We ran r²SCAN+rVV10 on the (102) facet of Au3Ni [P4/mmm] and found that its γ_surf is 1.43 J/m^2. When MnO2 [I4/m] is calculated with r²SCAN+U, the net magnetization is 0.00 μB/atom. We ran r²SCAN+rVV10 on the (10-12) surface of LaHg2 [P6/mmm] and found that its work function Φ is 3.18 eV. When Ga2AgNaO4 [P-3m1] is calculated with r²SCANh, of the electrons alone, at long wavelengths, the optical anisotropy Δn is 0.193 and the optical refractive index is 2.044. When the (112) facet of In2Zn5S8 [I-4m2] is calculated with DFT (r2SCAN), the γ_surf is 0.48 J/m^2. When mullite-type Mn2PrO5 is calculated with Boltzmann equation in r²SCAN+U, the relative contribution of phonon coherences to the lattice thermal conductivity at 300 K (BTE, r2SCAN+U) is 2.00 % and the r2SCAN+U average phonon linewidth-to-frequency ratio at 300 K is 0.9 %. When HgCu3I3 [C2/m] is calculated with r²SCAN+rVV10, the incompressibility is 15 GPa. When AlRh4Sc3 [P4/mmm] (spin-orbit: if heavy) is calculated with phonons alone in r²SCAN, at 300 K, the ρph(300 K) is 9.21 μΩ cm and the electronic mean free path ℓ at T = 300 K from r²SCAN, with any spin–orbit coupling correction included is 28.9 nm. We ran r²SCAN+rVV10 on BiAgS [Pnma] and found that its atomic volume is 27.6 Å3/atom. We ran DFT (r2SCAN) on Zn2GeSe4 [I-42m] and found that its atomic volume is 24.5 Å3/atom. We ran DFT (r2SCAN) on ordered Hf0.25Zr0.75O2 [I-42m] and found that its atomic volume is 11.2 Å3/atom. When Ni is calculated with DFT (PBEsol), the incompressibility is 231 GPa. Experiment gives it a bulk modulus of 188 GPa (fcc, 0 K). When ZnLa2O4 [Cmce] is calculated with HSEsol, the net magnetization is 0.00 μB/atom. When In5Au3Pr2 [Cmc2_1] is calculated with phonons alone in r²SCAN, at 300 K, the electron mean free path λ at 300 K (r2SCAN) is 5.1 nm. When chalcopyrite MgSiP2 [I-42d] is calculated with GW (G0W0 from r²SCAN), the theoretical band gap is 2.31 eV. Experiment gives MgSiP2 (I-42d) a band gap of 2.03 eV (chalcopyrite). When the (111) facet of Ti2Si [I4/mcm] is calculated with DFT (r2SCAN), the γ_surf is 2.45 J/m^2.